Task: estimate the r2SCAN meta-GGA result for LaCr3 (space group R-3m).
Answer: magnetization M 0.00 μ_B/atom